Simulation summary

crystal & symmetry & method & result \\
\hline
Cl$_{7}$Mo$_{3}$S & #8 & r2SCAN+U+rVV10 & hole density of states mass 4.0 m_e; effective density of valence states at 300 K 2e+20 per cm³; distance to the next valence band of its spin 0.04 eV \\
PdS$_{4}$Sb$_{2}$ & #14 & r2SCAN+rVV10 & hole density of states mass 0.67 m_e; effective density of valence states at 300 K 1.4e+19 per cm³; distance to the next valence band 0.68 eV \\
Ag$_{2}$Br$_{5}$Sb & #8 & r2SCAN+rVV10 & hole density of states mass 5.9 m_e; effective density of valence states at 300 K 3.6e+20 per cm³; distance to the next valence band 0.28 eV \\
AgGaP2S6 & C2 & r2SCAN+rVV10 & hole density of states mass 1.5 m_e; effective density of valence states at 300 K 4.4e+19 per cm³; distance to the next valence band 0.32 eV \\
I$_{4}$LiY & #12 & r2SCAN+rVV10 & hole density of states mass 3.1 m_e; effective density of valence states at 300 K 1.4e+20 per cm³; distance to the next valence band 0.03 eV \\
Cl$_{4}$LiNi & #2 & r2SCAN+U+rVV10 & hole density of states mass 3.5 m_e; effective density of valence states at 300 K 1.7e+20 per cm³; distance to the next valence band of its spin 0.06 eV \\
ZrTeS4 & C2/m & r2SCAN+rVV10 & hole density of states mass 0.36 m_e; effective density of valence states at 300 K 5.5e+18 per cm³; distance to the next valence band 0.99 eV \\
P$_{15}$Rb & #2 & r2SCAN+rVV10 & hole density of states mass 4.8 m_e; effective density of valence states at 300 K 2.7e+20 per cm³; distance to the next valence band 0.07 eV \\
S$_{4}$TaY & #15 & r2SCAN+rVV10 & hole density of states mass 1.7 m_e; effective density of valence states at 300 K 5.7e+19 per cm³; distance to the next valence band 0.19 eV \\
Pb2HgO2I2 & C2/m & r2SCAN+rVV10 & hole density of states mass 2.9 m_e; effective density of valence states at 300 K 1.3e+20 per cm³; distance to the next valence band 0.06 eV \\
NdBr$_2$Cl & Cmcm & r2SCAN+rVV10 & hole density of states mass 2.0 m_e; effective density of valence states at 300 K 6.9e+19 per cm³; distance to the next valence band 0.12 eV \\
PSSb & #1 & r2SCAN+rVV10 & hole density of states mass 0.74 m_e; effective density of valence states at 300 K 1.6e+19 per cm³; distance to the next valence band 0.37 eV \\
SiTe2 & P21/c & r2SCAN+rVV10 & hole density of states mass 0.50 m_e; effective density of valence states at 300 K 8.9e+18 per cm³; distance to the next valence band 0.17 eV \\
Cl$_{8}$Ge$_{2}$MgPb & #2 & r2SCAN+rVV10 & hole density of states mass 3.4 m_e; effective density of valence states at 300 K 1.6e+20 per cm³; distance to the next valence band 0.10 eV \\
BaSeS & Cmcm & r2SCAN+rVV10 & hole density of states mass 1.6 m_e; effective density of valence states at 300 K 5e+19 per cm³; distance to the next valence band 0.68 eV \\
dehydroxylated pyrophyllite (Al2Si4O11) & P-1 & r2SCAN+rVV10 & hole density of states mass 6.7 m_e; effective density of valence states at 300 K 4.4e+20 per cm³; distance to the next valence band 0.61 eV \\
indium oxide fluoride & #59 & r2SCAN+rVV10 & hole density of states mass 12 m_e; effective density of valence states at 300 K 9.9e+20 per cm³; distance to the next valence band 0.00 eV \\
B$_{2}$MnO$_{6}$Sn$_{2}$ & #12 & r2SCAN+U+rVV10 & hole density of states mass 5.8 m_e; effective density of valence states at 300 K 3.5e+20 per cm³; distance to the next valence band of its spin 0.03 eV \\
TaIrS4 & Pmn21 & r2SCAN+rVV10 & hole density of states mass 3.2 m_e; effective density of valence states at 300 K 1.5e+20 per cm³; distance to the next valence band 0.00 eV \\
TlNpSe2F & P21/m & r2SCAN+rVV10 & hole density of states mass 6.0 m_e; effective density of valence states at 300 K 3.6e+20 per cm³; distance to the next valence band of its spin 0.00 eV \\
C$_{20}$H$_{26}$O$_{16}$Zn$_{2}$ & #2 & r2SCAN+rVV10 & hole density of states mass 6.4 m_e; effective density of valence states at 300 K 4e+20 per cm³; distance to the next valence band 0.29 eV \\
C2H8BiGeNS4 & P21 & r2SCAN+rVV10 & hole density of states mass 7.2 m_e; effective density of valence states at 300 K 4.8e+20 per cm³; distance to the next valence band 0.02 eV \\
AlSbSe3 & Cmc21 & r2SCAN+rVV10 & hole density of states mass 2.5 m_e; effective density of valence states at 300 K 1e+20 per cm³; distance to the next valence band 0.18 eV \\
BiKS$_{3}$Sn & #11 & r2SCAN+rVV10 & hole density of states mass 3.1 m_e; effective density of valence states at 300 K 1.3e+20 per cm³; distance to the next valence band 0.09 eV \\